Calculated properties

Ca/Nb co-doped orthorhombic Pbcn HfO2 with 6.25% Ca and 12.5% Nb on the cation sites, zero stress, one Hf26Nb4Ca2O64 special quasirandom structure (SQS) | r2SCAN+rVV10 (remark: not checked against measurements) | shortest edge of the pseudocubic cell: 4.941 Å | middle edge of the pseudocubic cell: 5.171 Å | longest edge of the pseudocubic cell: 5.625 Å
the reaction Co(CH3NC(CH3)NCH2)* → Co* + CH3NC(CH3)NCH2* on Co/Si-terminated CoSi2(110) | harmonic transition-state theory on rev-vdW-DF2 (remark: this method missed its lab check on barriers; an earlier saddle may be higher) | log10 of the forward rate constant in s⁻¹ (200 °C): 10.5 | log10 of the forward rate constant in s⁻¹ (300 °C): 11.0 | log10 of the forward rate constant in s⁻¹ (400 °C): 11.3 | log10 of the backward rate constant in s⁻¹ (300 °C, per site at unit coverages): 4.7
amorphous 3:2:1 indium-gallium-zinc oxide, Zn atom (bonded to 5 O; 3.68 Å from the defect) at interstitial H (charge -1; as a hydroxyl; nearest metals Ga at 2.5 Å, In at 2.7 Å, In at 2.9 Å, In at 2.9 Å and In at 3.0 Å) | r2SCAN (remark: not checked against measurements; a learned potential made the glass; it may ionize in a larger cell; metals trap two of the electrons, and in HSE06 such forms are almost never as stable as charge +1; includes a lasting rearrangement of the glass; without the cell's charged background, about 0.2 eV higher per unit of positive charge; with the core hole its sign may differ) | initial-state Zn 1s binding-energy shift (relative to its element's mean in the defect-free film): 0.01 eV | initial-state Zn 1s binding-energy shift (relative to the same atom without the defect): 0.07 eV
vapor-phase ligand metathesis of Si(CH2CH3)2(CH3)2 with Zn(C2H5)2 giving Si(CH2CH3)3(CH3) and Zn(C2H5)(CH3) | transition-state theory with Eckart tunneling on ωB97M-V//ωB97X-D3(BJ) (remark: not checked against measurements) | log10 of the rate constant in cm³ molecule⁻¹ s⁻¹ (100 °C, high-pressure limit): -47.0 | log10 of the rate constant in cm³ molecule⁻¹ s⁻¹ (200 °C, high-pressure limit): -40.6 | log10 of the rate constant in cm³ molecule⁻¹ s⁻¹ (300 °C, high-pressure limit): -36.4 | log10 of the rate constant in cm³ molecule⁻¹ s⁻¹ (400 °C, high-pressure limit): -33.4
the aqueous cleavage of the Si-Ge bond of Si(GeH3)(OH)2-GeH3 (a cluster model of SiGe) by F⁻, no further explicit waters, etchant at 1 mol/L, associative path | r2SCAN-D4/SMD//B3LYP-D4 (remark: this method missed its lab check; the change with temperature is unreliable; with so few waters the barrier may be far off; ωB97M-V's barriers for Ge and SiGe are far above those from measured etch rates) | log10 of the Eyring rate per bond in s⁻¹ (80 °C, 1 mol/L of etchant): 9.2
Cu2O in Pn-3m, vacancy of O next to interstitial H, charge -1, C2v symmetry | HSE06 at r2SCAN's lattice | mean distance from H to 2 Cu neighbours (for the defect's H, 72-site cell, one k-point): 1.685 Å
beta-Si3N4 in P63/m, No. 176, C-on-Si substitution, N↑ − N↓ equivalent to 1 μB at q = +1 and 0 μB at q = 0 | r2SCAN (remark: one vibration describes it poorly; one charge would lose its carrier to a band; from an extrapolated curve; such barriers missed their lab check, and real ones can be far lower) | classical capture barrier from the configuration-coordinate curves (hole capture at charge 0): 0.50 eV | Marcus capture barrier (hole capture at charge 0): 0.32 eV
gaseous InMe(iBu), name: isobutyl(methyl)indium | binary-encounter-Bethe (BEB) theory on Hartree-Fock orbitals with an ωB97M-V threshold (remark: this method missed its lab check) | peak total electron-impact ionization cross section: 18.3 Å²